Calculated properties

formula; functional; remark; density ρ of the insulating film [g/cc]; high-frequency dielectric constant of the insulator
GaAs channel with an a-ZrO1.71N0.19 dielectric; r2SCAN meta-GGA; "a learned potential made the glass; this method failed its lab check"; 5.186; 4.748